DFT results

r2SCAN predicts that delafossite YCuO2 (R-3m) has a density of 5.00 g/cm³, an energy above competing phases of 21 meV/atom and a cohesive energy of 6.02 eV/atom.
r2SCAN gives the (001) surface of Cu2ZnGeSeS3 (Cm) a surface energy of 0.5 J/m².
Measurements on ZnS (F-43m) find a thermal conductivity of 27 W/(m K) (m-ZnS grade). Boltzmann equation in PET-MAD, on a structure that the potential relaxed and DFT didn't gives ZnS (F-43m) (temperature: 300, grain: 20) a mean lattice thermal conductivity at 300 K by the Boltzmann equation in a learned potential of 44.39 W/(m K), a lattice thermal conductivity in its best direction at 300 K by the Boltzmann equation in a learned potential of 44.39 W/(m K), a lattice thermal conductivity in its worst direction at 300 K by the Boltzmann equation in a learned potential of 44.39 W/(m K), a ratio of the best direction's lattice thermal conductivity to the worst's at 300 K by the Boltzmann equation in a learned potential of 1.00, a mean lattice thermal conductivity with one isotope of each element at 300 K by the Boltzmann equation in a learned potential of 50.77 W/(m K) and a mean width of the phonons, as a share of their frequency, at 300 K by the Boltzmann equation in a learned potential of 1.83 %.
Boltzmann equation in r2SCAN gives Ag2SiP2 (I-42d) a mean width of the phonons, as a share of their frequency, in r2SCAN at 300 K of 14.2 %.
r2SCAN predicts that YIn3N4 (Cm) has a formation energy of -0.5 eV per atom.
r2SCAN predicts that BeCN2 (I-4m2) has a calculated least direct gap of 4.61 eV.
r2SCAN predicts that Sr2Ca2As2O (I4/mmm) has a formation energy of -2.0 eV per atom.
r2SCAN predicts that the (121) face of HoFeCo (Imma) has a work function of 3.3 eV.
r2SCAN+rVV10 predicts that CuGa2AsSe2 (I-4m2) has a formation energy of -0.5 eV per atom.
Boltzmann equation in r2SCAN+rVV10 gives PdTeCl2 (P-1) a share of the lattice thermal conductivity that is tunnelling between modes at 300 K by the Boltzmann equation in r2SCAN of 5.00 %, a ratio of the best direction's lattice thermal conductivity to the worst's at 300 K by the Boltzmann equation in r2SCAN of 4.25, a lattice thermal conductivity in r2SCAN with dispersion forces at 300 K in the worst direction of 0.88 W/(m K), a mean width of the phonons, as a share of their frequency, in r2SCAN with dispersion forces at 300 K of 1.9 % and a mean lattice thermal conductivity at 300 K by the Boltzmann equation in r2SCAN of 2.15 W/(m K).
PBEsol predicts that CaAgSn (P-6m2) has a volume of 24 Å³ per atom.
r2SCAN predicts that Sc2BiTe (Pbcm) has a product of λ and the phonons' mean square energy in r2SCAN of 83 meV² and a logarithmic mean energy of the phonons that couple in r2SCAN of 17.6 meV.